First-principles data

r²SCAN run on monoclinic LaY₂C₆ in C2/m finished: permittivity at 633 nm (ε1) = -6.9, permittivity at 633 nm (ε2) = 1.1